With rVV10, we obtain for CIN (space group R3m, No. 160) (under 4 GPa pressure) a volume of 20.3 Å³/atom.
Calculations on Ta2Ga (space group P63/mmc, No. 194) with LDA (VWN) yield a density of states within about 0.2 eV of the Fermi level of 0.739 states/eV per atom.
Calculations on Ca2AuSn (space group P4/mmm, No. 123) with r2SCAN yield an energy of formation of -0.77 eV/atom.
Calculations on BaMg2O3 (space group Immm, No. 71) with r2SCAN yield a shear modulus (Hill average) of 69.09 GPa, a Young's modulus (Hill average) of 173.6 GPa, a Poisson's ratio (Hill average) of 0.256, a longitudinal speed of sound in a polycrystal of 6.550 km/s and a transverse speed of sound in a polycrystal of 3.749 km/s.